First-principles data

CePd2Ga2 (P4/nmm); r2SCAN; plasma frequency 4.00 eV; root-mean-square Fermi velocity 4.08 ×10⁵ m/s; product of resistivity and mean free path 13.2 ×10⁻¹⁶ Ω m²; ωp,min 2.54 eV; largest principal plasma frequency 4.56 eV; ρλ along the most favorable axis 10.0 ×10⁻¹⁶ Ω m²
TiNb3C2As2 (P3m1); r2SCAN; elastic stiffness C11 351 GPa; elastic stiffness C12 113 GPa; elastic stiffness C13 146 GPa; elastic stiffness C33 365 GPa; elastic stiffness C44 175 GPa; elastic stiffness C14 3.1 GPa
Nb2S (C2/m); r2SCAN; avg. Bader charge (Nb) 0.60 e; avg. Bader charge (S) -1.20 e
CeFeSiN (P4/nmm); r2SCAN; CIELAB lightness 71; a* 3; b* 4; metric chroma C*ab 5
PbCu3V2O8Cl2 (Ibam); r2SCAN; Cu-projected spin moment magnitude from a calculation with spin-orbit coupling 0.66 μ_B
CsLi2CeBr6 (R-3); r2SCAN+U; n(Cs 5p) per atom summed over filled states 6.0; occupied Cs 5p band centre relative to the VBM -8.01 eV; n(Ce 5d) per atom summed over filled states 1.6; n(Ce 4f) per atom summed over filled states 1.2; occupied Ce 4f band centre relative to the VBM -0.18 eV; n(Br 4p) per atom summed over filled states 5.5
V3Cu2N (P4132); r2SCAN; N(EF) 0.83 per eV per atom
Cs2SrThO4 (P2/m); r2SCAN; mean atomic volume 21.0 A^3/atom
HfPd6Ge (Cmmm); r2SCAN; calculated band gap 0.00 eV
La2Ga4O9 (Pbam); r2SCAN; bulk-to-shear modulus ratio 2.20; speed of longitudinal sound waves 5.70 km/s; shear-wave speed cs 3.03 km/s; mean sound velocity vm 3.38 km/s; Debye temperature (ΘD) 427 K; glass limit of κ_lat 1.2 W/m-K
CsRbNpCl6 (P-31c); r2SCAN+U; occupied Np 5f band centre relative to the VBM -0.77 eV; n(Cl 3p) per atom summed over filled states 5.5; occupied Cl 3p band centre relative to the VBM -1.48 eV
Sr7Cu44As23 (Fm-3m); r2SCAN; formation energy per atom -0.29 eV per atom